{"formula": "Zn5S2SeTe2", "sg": "R3m, No. 160", "case": "+0.5% uniaxial strain along [1-100]", "xc": "GGA-PBEsol", "volume [Å³/atom]": 23.3}
{"formula": "TiV2", "sg": "I4/mmm", "xc": "N12", "volume [Å³/atom]": 14.1}